First-principles data

Calculations on Co3RuSc4 (space group P4/mmm) with PBEsol yield a length of lattice vector a of 3.104 angstrom, a lattice parameter c of 12.36 angstrom, a ρ of 6.381 g cm⁻³ and an average nearest-neighbor distance ⟨dNN⟩ of 2.676 angstrom.
Calculations on CoPt2Sc3 (space group P4/mmm) (ε_biax = +0.75% in the (001) plane) with PBEsol+DMFT yield a largest persistent d-electron local moment in the paramagnet of 0.493 μ_B, a max. d-shell μ_inst of 1.516 μ_B and a ratio of the quasiparticle effective mass to the band mass of 1.478.
With LDA, we obtain for MnCo (space group Pm-3m) (+4.5% uniaxial strain along [001]) a volume of 11 Å³/atom.
With PBEsol, we obtain for AsGa2In4P5 (space group P3m1) an E_form of -0.2 eV atom⁻¹.